GaBP₂ [R3m, No. 160] by PBEsol+D3(BJ) -> elastic modulus C33 296.6 GPa, elastic modulus C44 69.86 GPa, Hill-averaged Poisson ratio 0.224, Vickers hardness HV from an empirical formula 11.84 GPa, longitudinal sound velocity vl (polycrystalline) 7.609 km s⁻¹, vt (polycrystal) 4.540 km s⁻¹
AuRb [Pm3̄m, No. 221] by PBE+D3 (remark: without LO-TO splitting) -> highest optical phonon frequency at Γ 76 cm⁻¹
La₂Si₂O₇ [P2₁/m, No. 11] by r2SCAN+D3(BJ) -> average electron effective mass 0.86 m₀
PbSnCs₂Cl₃Br₃ [Pm, No. 6], at 1.5 gigapascals by LDA -> average electron effective mass 0.18 m₀
Pb2ZrTiO6 [P4mm], -3% biaxial strain in the (100) plane, other dimensions held by PBEsol (remark: doubtful) -> average electron effective mass 0.46 m₀
TaScSbP [P6̄m2, No. 187], -1.2% uniaxial deformation along [0001] by PBEsol -> a-axis length 3.742 Å, c lattice constant 25.75 Å, ρ_calc 8.055 g/cm^3, average nearest-neighbor distance 2.608 Å, shortest Sc–neighbor distance in the first coordination shell 2.583 Å, maximum distance from Sc to its first-shell neighbors 2.591 Å
CdCaLi₄Si₂ [R3̄m, No. 166] by PBE -> calculated Eg 0.00 eV
RuSi [Fm3̄m, No. 225] by r2SCAN -> average band velocity magnitude at EF 3.408 10⁵ m/s, energy relative to the P213 phase 713.0 meV/atom